{"compound": "Y2S2Te", "space_group": "Immm", "method": "PET-OMat-S (machine-learned potential)", "volume [Å³/atom]": 30.4}
{"compound": "Sr₆IrRh", "space_group": "#38", "system": "neutral V_Sr (site 4 of 4), periodic cell with 24 atoms", "method": "GGA-PBEsol", "density of states within about 0.4 eV of the Fermi level [states/eV per atom]": 0.587}
{"compound": "ScHfAu₄ (0 1 0) surface", "space_group": "#12", "system": "t_film = 5.3 Å", "method": "GGA-PBEsol", "density of states within about 0.2 eV of the Fermi level [states/eV per atom]": 0.759}
{"compound": "V₂GaC (112̄0) surface", "space_group": "#166", "system": "t_film = 7.3 Å", "method": "BLYP", "remark": "doubtful: it includes the strain energy of another functional's geometry", "surface energy [J/m2]": 2.02}